Calculated properties

* amorphous SiO2 with 4.1 OH per nm², tetrakis(dimethylamido)hafnium adsorbed on a full inhibitor layer of 1,2,4-triazole (bound by triazole + OH* → C2H2N3* + H2O; 3.4 per nm²), less one molecule per cell,, 1.45 nm² cell, gas at 10 Pa: transition-state theory on r2SCAN+rVV10 (remark: not checked against measurements; one patch of a glass that a learned potential made; the slab has a lower form; with estimated vibrations) log10 of the equilibrium fractional coverage by the intact molecule at 250 °C, ignoring reactions -7.7